Computed values

Task: estimate the r²SCAN result for RhPdIn2 (#225).
Answer: lattice constant a 6.473 Å, density 10.75 g/cm³ and mean distance to the nearest neighbour 2.803 Å

Q: What does GGA-PBEsol give for BaSr3SeTe3 (#38) (-1% biaxial strain in the (010) plane)?
A: The calculated band gap is 1.5 eV.

Task: estimate the GGA-PBEsol result for NaYSSe (#160) (+4.5% shear strain between [0001] and [1-100]).
Answer: calculated band gap 1.8 eV

Task: estimate the AM05 result for AlGaB4 (Immm).
Answer: energy of formation 0.1 eV per atom